Computed values

According to r2SCAN meta-GGA, Al-doped orthorhombic Pbcn HfO2 with 12.5% of cation sites doped and charge-compensating O vacancies on 3.12% of O sites (clamped to the polar phase's (001) plane at -2% biaxial strain, in its own lowest orientation, one quasi-random Hf28Al4O62 cell) (remark: not checked against measurements; a more distorted form of the stress-free polar phase is lower) has an energy relative to the polar Pca21 film of -54.5 meV per formula unit.